| compound | system | theory | remark | BE(Ti 2p3/2) from the Fermi level after calibration against a single measured line [eV] | Ti 2p XPS chemical shift from the mean line of the electrode interior in the defect-free stack [eV] | initial-state (IS) core-level shift ΔE$_{IS}$ of Ti 2p, with the mean binding energy inside the electrode of the defect-free system taken as zero [eV] | final-state contribution to the Ti 2p core-level shift relative to the mean line inside the electrode without the defect [eV] |
|---|---|---|---|---|---|---|---|
| monoclinic ZrO2(010) between TiN(001) electrodes with 5.5 more O per nm² | Ti atom (bonded to 1 O at 1.98 Å and 5 N at 2.09 to 2.14 Å; 2.2 Å from the defect's centre; in the electrode's outer plane) at an O vacancy (2.0 Å into the monoclinic ZrO2(010) from the electrode's outer plane) in a stack | PBEsol ΔSCF on r²SCAN geometries | atoms' shifts narrowly missed their lab check; one small model of the interface; includes a wider rearrangement of the stack; atoms move off their sites; the defect has rebonded away from its first site | 456.20 | 0.71 | 0.65 | 0.06 |